Calculated properties

[PBEsol] tetragonal ZrO2 (P42/nmc) with anion-sublattice substitution of 3.12% N and 3.12% Cl, fully relaxed Zr32O60N2Cl2 supercell (remark: not checked against measurements; the tetragonal cell is distorted, and is tetragonal only on average): shortest edge of the pseudocubic cell = 5.115 Å, middle edge of the pseudocubic cell = 5.128 Å, longest edge of the pseudocubic cell = 5.254 Å
[r2SCAN] Ba-doped antipolar orthorhombic Pbca Hf0.5Zr0.5O2 with 6.25% Ba on the cation sites and 3.12% charge-compensating O vacancies on the O sites, -2% biaxial strain relative to the polar phase's (001) plane, lowest-energy orientation for this phase, one Hf15Zr15Ba2O62 SQS cell (remark: not checked against measurements): shortest edge of the pseudocubic cell = 4.950 Å, middle edge of the pseudocubic cell = 5.206 Å, longest edge of the pseudocubic cell = 5.308 Å
[r2SCAN+rVV10] polar orthorhombic (Pca21) ZrO2 with Ga on 6.25% of the cation sites and compensating vacancies on 1.56% of the O sites, clamped to the polar phase's (001) plane at -1% biaxial strain, in its own lowest orientation, one quasi-random Zr30Ga2O63 cell (remark: not checked against measurements): shortest edge of the pseudocubic cell = 5.000 Å, middle edge of the pseudocubic cell = 5.109 Å, longest edge of the pseudocubic cell = 5.208 Å
[PBEsol] centrosymmetric orthorhombic (Pbcn) Hf0.5Zr0.5O2 with Ge dopants on 3.12% and Ce dopants on 3.12% of the metal sites, zero external stress, random alloy modelled by one Hf15Zr15GeCeO64 SQS (remark: not checked against measurements): shortest edge of the pseudocubic cell = 4.954 Å, middle edge of the pseudocubic cell = 5.189 Å, longest edge of the pseudocubic cell = 5.668 Å